Computed values

r2SCAN+rVV10 gives the initially bare monoclinic HfO₂ (-111) surface after exchanging 5.3 O nm⁻² for 2 Br apiece (1.31 nm^2 surface supercell) (remark: a rebuilt layer, which a real surface needn't reach) a change in the vacuum level from the unmodified surface, with potentials aligned deep in the slab of 1.56 eV.

HSE06//r2SCAN+rVV10 gives Si(110) terminated with 1 ML H (one per top Si atom) and carrying an extra 3.2 H/nm² (1.25 nm^2 surface supercell) (remark: a rebuilt layer, which a real surface needn't reach; r2SCAN+rVV10 missed its lab check on level shifts) a change in the vacuum level from the unmodified surface, with potentials aligned deep in the slab of 0.05 eV.

RPBE//r2SCAN+rVV10 predicts that initially pristine α-Al₂O₃(0001) with HBr adsorbed at 0.7 nm⁻² (1.37 nm^2 surface supercell) has a change in the vacuum level from the unmodified surface, with potentials aligned deep in the slab of 0.69 eV.

rev-vdW-DF2//r2SCAN+rVV10 gives hydroxyl-terminated cubic bixbyite In₂O₃(111) carrying 3.4 bridging OH groups per nm², after 1.1 OH groups per nm² were each replaced by one F (1.78 nm^2 surface supercell) a change in the vacuum level from the unmodified surface, with potentials aligned deep in the slab of 0.50 eV.

HSE06//r2SCAN+rVV10 predicts that a rearranged form of amorphous SiO2 with F, after replacing 2.8 O per nm² by 2 F each (1.45 nm² cell) (remark: one patch of a glass that a learned potential made) has a change in the vacuum level from the unmodified surface, with potentials aligned deep in the slab of 0.03 eV.

RPBE//r2SCAN+rVV10 gives Si₃N₄(10-10) (β phase, clean starting surface, 6.0 replacements nm⁻², each 2 N by 3 O) (1.32 nm^2 surface supercell) (remark: the slab may be too thin) a change in the vacuum level from the unmodified surface, with potentials aligned deep in the slab of -0.55 eV.

HSE06//r2SCAN+rVV10 predicts that monolayer MoS₂ with 1.4 S per nm² replaced by F (1.40 nm^2 surface supercell) has a change in the vacuum level from the unmodified surface, with potentials aligned deep in the slab of 0.08 eV.

HSE06//r2SCAN+rVV10 gives initially bare AlN(10-10), after adsorbing 6.5 H per nm² (0.93 nm² cell) a change in the vacuum level from the unmodified surface, with potentials aligned deep in the slab of 0.66 eV.

HSE06//r2SCAN+rVV10 gives GaN(0001) having three Ga–OH and one Ga–H₂O per four top-layer Ga atoms, with 8.6 Ga–OH per nm² then converted to Ga–Cl (1.05 nm^2 surface supercell) (remark: a rebuilt layer, which a real surface needn't reach; the polar slab has an unscreened field; the starting surface has a lower form) a change in the vacuum level from the unmodified surface, with potentials aligned deep in the slab of 1.11 eV.

rev-vdW-DF2//r2SCAN+rVV10 predicts that a rearranged form of fluorinated β-Ga2O3(010), with terminal F and bridging F, after replacing 0.7 O per nm² by 2 F each (1.37 nm^2 surface supercell) has a change in the vacuum level from the unmodified surface, with potentials aligned deep in the slab of -0.04 eV.

HSE06//r2SCAN+rVV10 predicts that a rearranged form of fluorinated rutile TiO2(110), with terminal F and bridging F, after replacing 5.2 O per nm² by 2 F each (1.15 nm^2 surface supercell) (remark: a rebuilt layer, which a real surface needn't reach; sensitive to the slab's thickness) has a change in the vacuum level from the unmodified surface, with potentials aligned deep in the slab of 0.44 eV.